DFT results

Crystal & Symmetry & System & Functional & Remark & Result \\
\hline
IrO$_2$ & P4$_2$/mnm, #136 & Ti dissolved, Δμ$_i$ ≤ 0 and vacancy E$_f$ ≥ 0 as the only bounds on the rich limits, no limits from other compounds & optB86b-vdW on r2SCAN geometries & not checked against measurements; this route is in doubt & Q$_{int}$ (equilibrium, Ir-rich, from the most stable site) 4.82 eV; Q$_{int}$ (equilibrium, O-rich, from the most stable site) 7.66 eV \\
Ni3Si & Pm-3m & dissolved Ru, rich limits set by the pure elements or spontaneous vacancies, ignoring other compounds & RPBE on r2SCAN geometries & not checked against measurements; this route is in doubt & Q$_{int}$ (equilibrium, Ni-rich, from the most stable site) 4.01 eV; Q$_{int}$ (equilibrium, Si-rich, from the most stable site) 4.58 eV \\
TaSi2 & P6222 & dissolved Cd, rich limits set by the pure elements or spontaneous vacancies, ignoring other compounds & RPBE on r2SCAN geometries & not checked against measurements & Q$_{int}$ (equilibrium, Ta-rich, from the most stable site) 5.79 eV; Q$_{int}$ (equilibrium, Si-rich, from the most stable site) 5.12 eV \\
NiSi2 & Fm-3m & dissolved In, rich limits set by the pure elements or spontaneous vacancies, ignoring other compounds & RPBE on r2SCAN geometries & not checked against measurements & Q$_{int}$ (equilibrium, Ni-rich, from the most stable site) 5.89 eV; Q$_{int}$ (equilibrium, Si-rich, from the most stable site) 5.42 eV \\
Mo2C & Pbcn & dissolved Ti, rich limits set by the pure elements or spontaneous vacancies, ignoring other compounds & optB86b-vdW on r2SCAN geometries & not checked against measurements & Q$_{int}$ (equilibrium, Mo-rich, from the most stable site) 6.32 eV; Q$_{int}$ (equilibrium, C-rich, from the most stable site) 6.60 eV \\
RhSi & Pnma, #62 & Ti dissolved, Δμ$_i$ ≤ 0 and vacancy E$_f$ ≥ 0 as the only bounds on the rich limits, no limits from other compounds & PBEsol on r2SCAN geometries & not checked against measurements & Q$_{int}$ (equilibrium, Rh-rich, from the most stable site) 3.76 eV; Q$_{int}$ (equilibrium, Si-rich, from the most stable site) 3.92 eV \\
V$_2$N & P$\bar{3}$1m, #162 & Mn dissolved, Δμ$_i$ ≤ 0 and vacancy E$_f$ ≥ 0 as the only bounds on the rich limits, no limits from other compounds & RPBE on r2SCAN geometries & not checked against measurements; this route is in doubt & Q$_{int}$ (equilibrium, V-rich, from the most stable site) 3.88 eV; Q$_{int}$ (equilibrium, N-rich, from the most stable site) 5.16 eV \\
Zr & P6$_3$/mmc, #194 & Fe dissolved & r2SCAN & this method missed its lab check & activation energy for interstitial diffusion at equilibrium, referenced to the most stable site 0.84 eV \\
HfB$_2$ & P6/mmm, #191 & Li dissolved, Δμ$_i$ ≤ 0 and vacancy E$_f$ ≥ 0 as the only bounds on the rich limits, no limits from other compounds & optB86b-vdW on r2SCAN geometries & not checked against measurements; may not be converged with the cell's size; this route is in doubt & Q$_{int}$ (equilibrium, Hf-rich, from the most stable site) 4.67 eV; Q$_{int}$ (equilibrium, B-rich, from the most stable site) 7.80 eV \\
RuSi & Pm$\bar{3}$m, #221 & Na dissolved, Δμ$_i$ ≤ 0 and vacancy E$_f$ ≥ 0 as the only bounds on the rich limits, no limits from other compounds & optB86b-vdW on r2SCAN geometries & not checked against measurements & Q$_{int}$ (equilibrium, Ru-rich, from the most stable site) 9.28 eV; Q$_{int}$ (equilibrium, Si-rich, from the most stable site) 8.68 eV \\
W & Pm$\bar{3}$n, #223 & Rh dissolved & optB86b-vdW on r2SCAN geometries & the same calculation in r2SCAN missed its lab check & activation energy for interstitial diffusion at equilibrium, referenced to the most stable site 6.95 eV \\
ZrSi2 & Cmcm & dissolved Os, rich limits set by the pure elements or spontaneous vacancies, ignoring other compounds & optB86b-vdW on r2SCAN geometries & not checked against measurements & Q$_{int}$ (equilibrium, Zr-rich, from the most stable site) 3.65 eV; Q$_{int}$ (equilibrium, Si-rich, from the most stable site) 3.65 eV \\
TiSi$_2$ & Cmcm, #63 & Os dissolved, Δμ$_i$ ≤ 0 and vacancy E$_f$ ≥ 0 as the only bounds on the rich limits, no limits from other compounds & RPBE on r2SCAN geometries & not checked against measurements & Q$_{int}$ (equilibrium, Ti-rich, from the most stable site) 4.82 eV; Q$_{int}$ (equilibrium, Si-rich, from the most stable site) 4.14 eV \\
HfC & Fm$\bar{3}$m, #225 & Cd dissolved, Δμ$_i$ ≤ 0 and vacancy E$_f$ ≥ 0 as the only bounds on the rich limits, no limits from other compounds & RPBE on r2SCAN geometries & not checked against measurements & Q$_{int}$ (equilibrium, Hf-rich, from the most stable site) 7.16 eV; Q$_{int}$ (equilibrium, C-rich, from the most stable site) 6.87 eV \\
Ni2Si & Pnma & dissolved Mg, rich limits set by the pure elements or spontaneous vacancies, ignoring other compounds & RPBE on r2SCAN geometries & not checked against measurements; the whole cell distorts, so it may depend on the cell's size; this route is in doubt & Q$_{int}$ (equilibrium, Ni-rich, from the most stable site) 5.19 eV; Q$_{int}$ (equilibrium, Si-rich, from the most stable site) 4.30 eV \\
MoC & P$\bar{6}$m2, #187 & Zn dissolved, Δμ$_i$ ≤ 0 and vacancy E$_f$ ≥ 0 as the only bounds on the rich limits, no limits from other compounds & optB86b-vdW on r2SCAN geometries & not checked against measurements & Q$_{int}$ (equilibrium, Mo-rich, from the most stable site) 4.36 eV; Q$_{int}$ (equilibrium, C-rich, from the most stable site) 4.81 eV \\
NbC & Fm-3m & dissolved Ir, rich limits set by the pure elements or spontaneous vacancies, ignoring other compounds & r2SCAN & not checked against measurements; this route is in doubt & Q$_{int}$ (equilibrium, Nb-rich, from the most stable site) 6.86 eV; Q$_{int}$ (equilibrium, C-rich, from the most stable site) 6.92 eV \\
IrSi & Pnma, #62 & Mg dissolved, Δμ$_i$ ≤ 0 and vacancy E$_f$ ≥ 0 as the only bounds on the rich limits, no limits from other compounds & optB86b-vdW on r2SCAN geometries & not checked against measurements & Q$_{int}$ (equilibrium, Ir-rich, from the most stable site) 2.49 eV; Q$_{int}$ (equilibrium, Si-rich, from the most stable site) 3.39 eV \\
CoSi$_2$ & Fm$\bar{3}$m, #225 & Nb dissolved, Δμ$_i$ ≤ 0 and vacancy E$_f$ ≥ 0 as the only bounds on the rich limits, no limits from other compounds & RPBE on r2SCAN geometries & not checked against measurements & Q$_{int}$ (equilibrium, Co-rich, from the most stable site) 2.83 eV; Q$_{int}$ (equilibrium, Si-rich, from the most stable site) 2.52 eV \\
Nb$_4$N$_3$ & I4/mmm, #139 & Mn dissolved, Δμ$_i$ ≤ 0 and vacancy E$_f$ ≥ 0 as the only bounds on the rich limits, no limits from other compounds & PBEsol on r2SCAN geometries & not checked against measurements; this route is in doubt & Q$_{int}$ (equilibrium, Nb-rich, from the most stable site) 4.44 eV; Q$_{int}$ (equilibrium, N-rich, from the most stable site) 6.48 eV \\
TaN & P$\bar{6}$m2, #187 & Cr dissolved, Δμ$_i$ ≤ 0 and vacancy E$_f$ ≥ 0 as the only bounds on the rich limits, no limits from other compounds & r2SCAN & not checked against measurements & Q$_{int}$ (equilibrium, Ta-rich, from the most stable site) 10.41 eV; Q$_{int}$ (equilibrium, N-rich, from the most stable site) 13.07 eV \\
MoN & Pnma & dissolved Cr, rich limits set by the pure elements or spontaneous vacancies, ignoring other compounds & RPBE on r2SCAN geometries & not checked against measurements; the perfect host can distort, which makes this less sure; this route is in doubt & Q$_{int}$ (equilibrium, Mo-rich, from the most stable site) 7.55 eV; Q$_{int}$ (equilibrium, N-rich, from the most stable site) 7.99 eV \\
Ta & Im-3m & dissolved Fe & optB86b-vdW on r2SCAN geometries & the same calculation in r2SCAN missed its lab check & activation energy for interstitial diffusion at equilibrium, referenced to the most stable site 2.78 eV \\
WN & Pm-3m & dissolved Ta, rich limits set by the pure elements or spontaneous vacancies, ignoring other compounds & PBEsol on r2SCAN geometries & not checked against measurements & Q$_{int}$ (equilibrium, W-rich, from the most stable site) 7.91 eV; Q$_{int}$ (equilibrium, N-rich, from the most stable site) 8.99 eV \\
WC & P$\bar{6}$m2, #187 & In dissolved, Δμ$_i$ ≤ 0 and vacancy E$_f$ ≥ 0 as the only bounds on the rich limits, no limits from other compounds & r2SCAN & not checked against measurements & Q$_{int}$ (equilibrium, W-rich, from the most stable site) 10.38 eV; Q$_{int}$ (equilibrium, C-rich, from the most stable site) 10.84 eV \\
Mo$_3$Si & Pm$\bar{3}$n, #223 & Ge dissolved, Δμ$_i$ ≤ 0 and vacancy E$_f$ ≥ 0 as the only bounds on the rich limits, no limits from other compounds & r2SCAN & not checked against measurements; this route is in doubt & Q$_{int}$ (equilibrium, Mo-rich, from the most stable site) 8.33 eV; Q$_{int}$ (equilibrium, Si-rich, from the most stable site) 7.01 eV \\
VN & P$\bar{6}$m2, #187 & Li dissolved, Δμ$_i$ ≤ 0 and vacancy E$_f$ ≥ 0 as the only bounds on the rich limits, no limits from other compounds & RPBE on r2SCAN geometries & not checked against measurements; this route is in doubt & Q$_{int}$ (equilibrium, V-rich, from the most stable site) 4.14 eV; Q$_{int}$ (equilibrium, N-rich, from the most stable site) 6.09 eV \\
NiSi & Pnma, #62 & Be dissolved, Δμ$_i$ ≤ 0 and vacancy E$_f$ ≥ 0 as the only bounds on the rich limits, no limits from other compounds & r2SCAN & not checked against measurements & Q$_{int}$ (equilibrium, Ni-rich, from the most stable site) 3.22 eV; Q$_{int}$ (equilibrium, Si-rich, from the most stable site) 2.27 eV \\
HfN & Fm$\bar{3}$m, #225 & Pd dissolved, Δμ$_i$ ≤ 0 and vacancy E$_f$ ≥ 0 as the only bounds on the rich limits, no limits from other compounds & optB86b-vdW on r2SCAN geometries & not checked against measurements & Q$_{int}$ (equilibrium, Hf-rich, from the most stable site) 6.78 eV; Q$_{int}$ (equilibrium, N-rich, from the most stable site) 7.83 eV \\